First-principles data

- fluorite-type CoSi2 [Fm-3m], Ni atom occupying a Co lattice site, 1 in 8: SevenNet-0 (machine-learned potential) ΔE_sub 0.2 eV
- R8 Ge, substitutional Ga impurity (site 1 of 2), 1 in 32: PET-OMat-S (machine-learned potential) ΔE_sub -0.1 eV
- vysotskite (PdS) [P42/m], P substituting for S, 1 in 16: PBE ΔE_sub 0.7 eV
- CdZn3S3Te [P3m1], Cl atom occupying a Te lattice site, 1 in 4: SevenNet-l3i5 (machine-learned potential) ΔE_sub -0.9 eV
- potassium chloride KCl [Pm-3m], Ba atom occupying a K lattice site, 1 in 16: MACE-MPA-0 (machine-learned potential) ΔE_sub -0.8 eV
- GaAl5N5P [P3m1], Cd atom occupying an Al lattice site (site 2 of 5), 1 in 15: r²SCAN (remark: doubtful: it includes the strain energy of another functional's geometry) ΔE_sub 3.0 eV
- hafnium titanium oxide HfTi3O8 [Cm], Bi atom occupying a Ti lattice site (site 1 of 3), 1 in 9: PBEsol ΔE_sub 7.2 eV
- gallium aluminum antimonide Ga2AlSb3 [P3m1], Zn atom occupying an Al lattice site, 1 in 4: LDA ΔE_sub 0.6 eV
- hafnium zirconium titanium silicide HfZrTi2Si8 [Cm], Mg atom occupying a Ti lattice site, 1 in 4: PET-OMat-S (machine-learned potential) ΔE_sub 2.7 eV
- scandium aluminum nitride ScAlN2 [P3m1], C atom occupying a N lattice site (site 2 of 6), 1 in 18: r²SCAN ΔE_sub 5.1 eV
- In2CS [P3m1], Ti atom occupying an In lattice site (4-fold site), under +1% of biaxial strain in the (0001) plane (on the ordered crystal's own axes), 1 in 18: WC (remark: doubtful: it includes the strain energy of another functional's geometry) ΔE_sub -1.1 eV
- Cd6SSe5 [R3], Mg atom occupying a Cd lattice site (site 3 of 4), 1 in 12: r²SCAN ΔE_sub -1.4 eV